Simulation summary

Al₁₁W₂Ti₃ (P4mm), -2.4% [110] uniaxial strain | DFT-PBEsol | density of states within about 0.4 eV of the Fermi energy 0.394 states/eV per atom | strain energy per atom 8.138 meV/atom | uniaxial normal stress (compression negative) -7.350 GPa
Al₃Ga₂P₂As₃ (Cm) | rSCAN | theoretical band gap E_g 1.75 eV
Cu2Ag5In3 (Pm), -1.5% biaxial strain in the (001) plane | DFT-r2SCAN | density of states within about 0.2 eV of the Fermi energy 0.318 states/eV per atom
AlGaNP (P3m1) | SevenNet-l3i5 (machine-learned potential) | formation energy from the elements -0.44 eV per atom
L10 ZnPt, +1% isotropic strain within the (001) plane | PBEsol+SOC | density of states within about 0.2 eV of the Fermi energy 0.218 states/eV per atom | average Fermi velocity 10.47 10⁵ m/s
ZrHfC₂ (R3̄m), +1% isotropic strain within the (0001) plane | PET-MAD-S 1.6 (machine-learned potential) | V/N 13.0 Å³/atom
CdAuPdPt (P2/m), +3% isotropic strain within the (001) plane | PET-OMat-S (machine-learned potential) | V/N 17.6 Å³/atom
beta-InSe (P63/mmc), +0.8% biaxial strain in the (0001) plane | DFT (LDA) | V/N 28.3 Å³/atom